Computed values

[DFT-HSE06] orthorhombic BaCa2MnSe4 in Cmcm: high-frequency relative permittivity = 5.22, refractive index (RI) = 2.28, refractive index anisotropy (Δn) = 0.025, below-bandgap Fresnel reflectance = 0.153, electronic part of the polarisability (αel) = 30.6 Å³ per formula unit
[DFT-HSE06] BiNiCrO5 in P-1: high-frequency relative permittivity = 5.12, refractive index (RI) = 2.26, refractive index anisotropy (Δn) = 0.192, below-bandgap Fresnel reflectance = 0.150, electronic part of the polarisability (αel) = 14.4 Å³ per formula unit
[DFT-HSE06] monoclinic Ba2PrRuO6 in C2/m: high-frequency relative permittivity = 5.03, refractive index (RI) = 2.24, refractive index anisotropy (Δn) = 0.010, below-bandgap Fresnel reflectance = 0.147, electronic part of the polarisability (αel) = 21.3 Å³ per formula unit
[DFT-r2SCAN] rhombohedral AuOF in R-3: high-frequency relative permittivity = 4.06, ionic part of the relative permittivity = 0.91, refractive index (RI) = 2.01, refractive index anisotropy (Δn) = 0.049, below-bandgap Fresnel reflectance = 0.113, electronic part of the polarisability (αel) = 6.45 Å³ per formula unit
[DFT-HSE06] tetragonal CaMn(SeO4)2 in I-4m2: high-frequency relative permittivity = 2.98, refractive index (RI) = 1.73, refractive index anisotropy (Δn) = 0.097, below-bandgap Fresnel reflectance = 0.071, electronic part of the polarisability (αel) = 14.8 Å³ per formula unit
[DFT-HSE06] omeiite (OsAs2) in Pnnm: high-frequency relative permittivity = 15.6, refractive index (RI) = 3.94, refractive index anisotropy (Δn) = 0.450, below-bandgap Fresnel reflectance = 0.355, electronic part of the polarisability (αel) = 10.1 Å³ per formula unit
[DFT-r2SCAN] rhombohedral Sr6CaZr(BO3)6 in R-3: high-frequency relative permittivity = 3.06, ionic part of the relative permittivity = 8.85, refractive index (RI) = 1.75, refractive index anisotropy (Δn) = 0.026, below-bandgap Fresnel reflectance = 0.074, electronic part of the polarisability (αel) = 39.7 Å³ per formula unit
[r2SCAN and HSE06] MgNbF6 in C2/m: high-frequency relative permittivity = 2.05, ionic part of the relative permittivity = 3.48, refractive index (RI) = 1.43, refractive index anisotropy (Δn) = 0.010, below-bandgap Fresnel reflectance = 0.032, electronic part of the polarisability (αel) = 7.18 Å³ per formula unit
[DFT-HSE06] cubic NaSr4B3N6 in Im-3m: high-frequency relative permittivity = 3.70, refractive index (RI) = 1.92, refractive index anisotropy (Δn) = 0.000, below-bandgap Fresnel reflectance = 0.100, electronic part of the polarisability (αel) = 24.2 Å³ per formula unit
[DFT-HSE06] triclinic Y4MgMn3O12 in P-1: high-frequency relative permittivity = 5.03, refractive index (RI) = 2.24, refractive index anisotropy (Δn) = 0.093, below-bandgap Fresnel reflectance = 0.147, electronic part of the polarisability (αel) = 30.4 Å³ per formula unit
[DFT-r2SCAN] monoclinic Ag2MgP2S6 in C2/c: high-frequency relative permittivity = 5.54, ionic part of the relative permittivity = 3.05, refractive index (RI) = 2.35, refractive index anisotropy (Δn) = 0.458, below-bandgap Fresnel reflectance = 0.163, electronic part of the polarisability (αel) = 34.1 Å³ per formula unit
[DFT-r2SCAN] rhombohedral Rh2(SO4)3 in R-3: high-frequency relative permittivity = 4.29, ionic part of the relative permittivity = 2.66, refractive index (RI) = 2.07, refractive index anisotropy (Δn) = 0.015, below-bandgap Fresnel reflectance = 0.122, electronic part of the polarisability (αel) = 26.4 Å³ per formula unit
[DFT-r2SCAN] Ag2InF5 in Cmcm (remark: has imaginary modes): high-frequency relative permittivity = 2.52, refractive index (RI) = 1.59, refractive index anisotropy (Δn) = 0.050, below-bandgap Fresnel reflectance = 0.052, electronic part of the polarisability (αel) = 11.1 Å³ per formula unit, maximum polar-mode LO frequency ωLO = 528 1/cm
[DFT-r2SCAN] hexagonal SrBi2O6 in P63/mcm: high-frequency relative permittivity = 3.98, ionic part of the relative permittivity = 6.50, refractive index (RI) = 1.99, refractive index anisotropy (Δn) = 0.296, below-bandgap Fresnel reflectance = 0.110, electronic part of the polarisability (αel) = 17.3 Å³ per formula unit
[r2SCAN and r2SCAN+rVV10] triclinic SbSeS5 in P1: high-frequency relative permittivity = 5.77, ionic part of the relative permittivity = 1.75, refractive index (RI) = 2.40, refractive index anisotropy (Δn) = 0.266, below-bandgap Fresnel reflectance = 0.170, electronic part of the polarisability (αel) = 29.0 Å³ per formula unit
[r2SCAN+U and HSE06] tetragonal ZnCoGeO4 in P4122: high-frequency relative permittivity = 3.82, ionic part of the relative permittivity = 6.30, refractive index (RI) = 1.95, refractive index anisotropy (Δn) = 0.002, below-bandgap Fresnel reflectance = 0.104, electronic part of the polarisability (αel) = 8.40 Å³ per formula unit
[DFT-HSE06] orthorhombic SrCuO2: high-frequency relative permittivity = 4.15, refractive index (RI) = 2.04, refractive index anisotropy (Δn) = 0.456, below-bandgap Fresnel reflectance = 0.117, electronic part of the polarisability (αel) = 6.97 Å³ per formula unit
[r2SCAN and r2SCAN+rVV10] orthorhombic Cs2ZnI4 in Pnma: high-frequency relative permittivity = 3.31, ionic part of the relative permittivity = 4.86, refractive index (RI) = 1.82, refractive index anisotropy (Δn) = 0.026, below-bandgap Fresnel reflectance = 0.084, electronic part of the polarisability (αel) = 32.8 Å³ per formula unit
[DFT-r2SCAN] Pb4ZrTi3O12 in I4mm: high-frequency relative permittivity = 5.93, ionic part of the relative permittivity = 66.7, refractive index (RI) = 2.43, refractive index anisotropy (Δn) = 0.067, below-bandgap Fresnel reflectance = 0.174, electronic part of the polarisability (αel) = 39.8 Å³ per formula unit
[r2SCAN and r2SCAN+rVV10] orthorhombic Ag2CdSnSe2S2 in Fmm2: high-frequency relative permittivity = 8.11, ionic part of the relative permittivity = 3.10, refractive index (RI) = 2.85, refractive index anisotropy (Δn) = 0.027, below-bandgap Fresnel reflectance = 0.231, electronic part of the polarisability (αel) = 34.6 Å³ per formula unit
[r2SCAN and HSE06] monoclinic Tm2CuB4O10 in P21/c: high-frequency relative permittivity = 3.45, ionic part of the relative permittivity = 6.47, refractive index (RI) = 1.86, refractive index anisotropy (Δn) = 0.053, below-bandgap Fresnel reflectance = 0.090, electronic part of the polarisability (αel) = 16.1 Å³ per formula unit
[r2SCAN and r2SCAN+rVV10] hexagonal La3AuSiSe7 in P63: high-frequency relative permittivity = 7.88, ionic part of the relative permittivity = 7.33, refractive index (RI) = 2.81, refractive index anisotropy (Δn) = 0.067, below-bandgap Fresnel reflectance = 0.225, electronic part of the polarisability (αel) = 51.2 Å³ per formula unit
[DFT-HSE06] triclinic C6H6CdN4O4 in P-1: high-frequency relative permittivity = 2.85, refractive index (RI) = 1.69, refractive index anisotropy (Δn) = 0.320, below-bandgap Fresnel reflectance = 0.066, electronic part of the polarisability (αel) = 20.1 Å³ per formula unit
[DFT-HSE06] orthorhombic Li2CaTa2O7 in Cmcm: high-frequency relative permittivity = 3.94, refractive index (RI) = 1.99, refractive index anisotropy (Δn) = 0.053, below-bandgap Fresnel reflectance = 0.109, electronic part of the polarisability (αel) = 16.3 Å³ per formula unit